First-principles data

Pr3Ni3Sb4 [I-43d], (110) facet / r2SCAN / r2SCAN-calculated energy of nondissociative adsorption of CH4 -0.27 eV
Sc6Ta2C7 [Fm-3m] / LDA / elastic shear modulus 143 GPa / Young's modulus (Y) 346 GPa
BaTcO3 [Pm-3m], (211) facet / r2SCAN / E_surf 1.49 J m-2
Mg3Hf5O13 [P-1] / r2SCAN / calculated bandgap 4.98 eV
TeS [P3221] / r2SCAN+rVV10 / B0 20 GPa
Ti4N5 [I4/m], (100) facet / r2SCAN / E_surf 1.47 J m-2
Y6CdTcSi8O28 [P1] / r2SCAN (remark: the magnetic order is undecided) / magnetic moment per atom 0.07 Bohr magnetons per atom
Ta6C2NCl6 [C2/m] / r2SCAN+rVV10 / formation enthalpy -1.09 eV per atom
Ni10Ir5OsTe32 [C2], (001) facet / the study of adsorption in HSE06+D4 (starting from r2SCAN's structures) / adsorption energy ΔE_H calculated with HSE06+D4 -0.07 eV / adsorption energy ΔE_S calculated with HSE06+D4 0.30 eV / E_ads(H) − E_ads(S) (HSE06+D4) -0.37 eV
Na2Tl5Ag3Mg2Hg2S14 [C222] / r2SCAN / elastic shear modulus 13 GPa / Young's modulus (Y) 36 GPa
ordered In0.5Ga0.5AlTe3 [P1] / HSE06 / formation enthalpy -0.49 eV per atom
CaGaSiN3 [Pmc21] / r2SCAN / volumetric mass density 4.13 g/cm³ / cohesive energy Ec 5.16 eV per atom